DFT results

Br6 Cr1 Rb3 (space group I4/mmm, #139), at 4 GPa by MACE-MPA-0 (machine-learned potential) => cell volume per atom 35.1 Å^3/atom
Mg1 O2 Sn1 (space group P4mm, #99), at 4 GPa by PBEsol+D3 => cell volume per atom 15.0 Å^3/atom